Simulation summary

HSE06 on r²SCAN geometries predicts that an In atom (bonded to 5 O; 3.43 Å from the defect) at an O vacancy (charge 0; the missing O was bonded to 2 In and 1 Ga; nearest metals In at 1.7 Å, In at 1.8 Å, Ga at 2.2 Å, Ga at 2.9 Å and In at 3.4 Å) in low-density amorphous structure of InGaZnO4 at 5.24 grams per cubic centimetre (remark: such values missed their lab check, which had only other elements; a learned potential made the glass) has a quadrupole coupling C_Q of ¹¹⁵In of -399 MHz.
LAK on r²SCAN geometries gives an In atom (bonded to 5 O; 3.74 Å from the defect) at an O vacancy holding two H (charge +2; as one H on metal and a hydroxyl; the missing O was bonded to 2 In and 1 Ga; nearest metals In at 2.1 Å, In at 2.4 Å, Ga at 2.4 Å, Ga at 3.2 Å and Zn at 3.5 Å) in a-InGaZnO (In:Ga:Zn = 3:1:2) (remark: such values missed their lab check, which had only other elements; a learned potential made the glass) a quadrupole coupling C_Q of ¹¹⁵In of -360 MHz.
DFT-r2SCAN gives an In atom (bonded to 5 O; 3.27 Å from the defect) at interstitial H (charge -1; as H on metal; nearest metals Zn at 1.7 Å, In at 2.0 Å, Ga at 2.7 Å, In at 3.2 Å and In at 3.3 Å) in a-InGaZnO (In:Ga:Zn = 2:1:1) (remark: such values missed their lab check, which had only other elements; a learned potential made the glass; usually not the lowest form at this charge) a quadrupole coupling C_Q of ¹¹⁵In of -305 MHz and a field-gradient asymmetry η of 0.28.